Calculated properties

Within HSE06+D3(BJ), AgNCO (space group P2₁/m) is found to have a calculated width of the largest electronic gap close to EF of 4.474 eV and a calculated electronic gap between occupied and empty levels of 4.474 eV.
A neutral F-site vacancy (V_{F}) in cesium calcium manganese fluoride Cs₂CaMnF₆ (space group Fm3̄m) (calculated in a cell of 30 atoms) was studied in r2SCAN, where its calculated width of the largest electronic gap close to EF equals 1.210 eV and its calculated electronic gap between occupied and empty levels equals 0.329 eV.
A neutral Li interstitial defect (Liᵢ) in HgNO₃I (space group Pnma) (calculated in a cell of 48 atoms) was studied in r2SCAN+D3(BJ) (remark: doubtful: a missing or small moment may come from starting with too little spin, or none), where its calculated width of the largest electronic gap close to EF equals 2.153 eV and its calculated electronic gap between occupied and empty levels equals 0.000 eV.
A neutral Te interstitial in Zn5SSe3Te (space group Cm) (30-atom cell) was studied in PBE0-1/3, where its calculated width of the largest electronic gap close to EF equals 3.004 eV and its calculated electronic gap between occupied and empty levels equals 3.004 eV.